DFT results

Formula	Case	Functional	Remark	Result
amorphous InGaZnO4 with a low mass density of 5.53 g cm⁻³	O atom (bonded to 3 In at 2.04 to 2.11 Å), non-defective cell, melt-quench realization 2	LAK on r2SCAN geometries	such values missed their lab check; a learned potential made the glass	¹⁷O QCC (C_Q) 4.70 MHz
a (001) superlattice of perovskite SrTiO3 and BaZrO3	1 and 1 cation planes in turn, stress-free, space group Pc, pseudocubic axes a ≤ b, single domain at 0 K and fixed strain	LDA	the same calculation in r2SCAN+rVV10 missed its lab check; the cell is polar, so this may be a frozen ferroelectric's response; omits the quantum motion that keeps real SrTiO3 non-polar	secant permittivity along the layer normal between ±1 MV/cm 48.7; polarization induced by 1 MV/cm (normal to the layers, in the stiffer sense) 4.14 μC/cm²; energy density stored at 1 MV/cm (normal to the layers, in the stiffer sense) 2.05 J/cm³; polarization induced by 1 MV/cm (normal to the layers, in the softer sense) 4.31 μC/cm²; energy density stored at 1 MV/cm (normal to the layers, in the softer sense) 2.19 J/cm³
Si0.5Ge0.5(100)-(2×1), with one H on each dimer atom	reaction Si-H* + ZnEt2 → Si-ZnEt* + C2H6 (ligand exchange on a hydrogen-ended surface), 1.22 nm² cell	RPBE//r2SCAN+rVV10	not checked against measurements; one random arrangement of the alloy	activation energy from the adsorbed state 1.18 eV; ΔE_TS with reactants at infinite separation as reference 1.64 eV; reverse barrier from the adsorbed products 2.22 eV; overall energy barrier including desorption (largest rise from any state to a later one) 1.64 eV
P21/c-phase HfO2 doped with silicon (6.25% of cations) and containing uncompensated oxygen vacancies (1.56% of oxygen sites)	fully relaxed Hf30Si2O63 supercell, one special quasi-random structure	r2SCAN+rVV10	-	Q_Bader(Si), mean 2.63 e; Q_Bader(Hf), mean 2.72 e; Q_Bader(O), mean -1.38 e
elementary step P2* → 2 P* on IrAl(110) with mixed Al/Ir termination	-	harmonic transition-state theory on rev-vdW-DF2	this method missed its lab check on barriers; an adsorbate's atoms are at most weakly bonded to each other; no saddle, and the path may rise further	log10 of the forward rate constant in s⁻¹ at 200 °C 12.2; log10 of the forward rate constant in s⁻¹ at 300 °C 12.3; log10 of the forward rate constant in s⁻¹ at 400 °C 12.4
reaction Ti(Cp)* → Ti(cyclo[CCHCHCHCH])* + H* on Si-terminated C49-TiSi2(021) (axes a < c < b)	-	harmonic transition-state theory on rev-vdW-DF2	this method missed its lab check on barriers	log10 of the forward rate constant in s⁻¹ at 200 °C -7.3; log10 of the forward rate constant in s⁻¹ at 300 °C -3.8; log10 of the forward rate constant in s⁻¹ at 400 °C -1.4; log10 of the reverse reaction rate per site in s⁻¹ at unit coverages and 300 °C -1.3
gaseous Ru(N2)⁻	anion of: (dinitrogen)ruthenium	ωB97M-V//ωB97X-D3(BJ)	spin-contaminated	spin degeneracy of the electronic ground state 2
non-crystalline In-Ga oxide of metal composition In:Ga = 2:1	O atom (bonded to 3 In; to 3 In and 1 Ga without the defect; 2.90 Å from the defect) at interstitial H (charge +1; as a hydroxyl; nearest metals In at 2.6 Å, In at 2.6 Å, In at 2.9 Å, In at 3.2 Å and Ga at 3.4 Å)	r2SCAN	not checked against measurements; a learned potential made the glass; without the cell's charged background, about 0.2 eV higher per unit of positive charge; with the core hole its sign may differ	initial-state O 1s binding energy relative to the average for oxygen in the defect-free film 0.10 eV; change in the atom's initial-state O 1s binding energy on introducing the defect 0.00 eV
RuF adsorbed on Ru(0001) precovered with 5.9 N per nm²	1.02 nm² cell	rev-vdW-DF2	-	shortest bond between an Ru atom of the adsorbate and an Ru atom of the surface 2.70 Å; intra-adsorbate Ru–F bond length 1.87 Å
a free-standing (110) film of 8 cation layers cut from cubic (fluorite, Fm-3m) CeO2	in-plane lattice relaxed, with areas as cut, bare	one-shot HSE06 on r2SCAN+rVV10 orbitals and geometries	not checked against measurements	specific surface energy (mean of both faces) 1.09 J/m²; energy relative to the bulk cubic (fluorite, Fm-3m) phase 353.3 meV per cation
gaseous GeH2F	name: fluorogermyl radical	ωB97X-D3(BJ)	-	zero-point energy 0.441 eV
Si(111) covered by 1 ML H (one per top Si atom)	etch step (*Si)SiH2F → *SiF + SiH2(g) (SiH2 leaving), 1.15 nm^2 surface supercell	HSE06-D3(BJ)//r2SCAN+rVV10	r2SCAN+rVV10 missed its lab check on barriers; a structure isn't fully relaxed; the products lie above the transition state; the saddle covers only part of the step	overall barrier including desorption (largest rise from any state to a later one) 3.16 eV